DFT results

With DFT-r2SCAN, we obtain for AgCuAl2O4 [P-6m2] a u_rms of O along c at 298 K of 0.061 Å and a root-mean-square displacement of oxygen perpendicular to the c axis at 298 K of 0.065 Å.
Calculations on La3Ni4Ge4 [Immm, no. 71] with DFT-r2SCAN yield a √⟨u_a²⟩ of Ge at 298 K of 0.097 Å, a root-mean-square displacement of germanium atoms along b at 298 K of 0.089 Å and a u_rms of Ge along c at 298 K of 0.088 Å.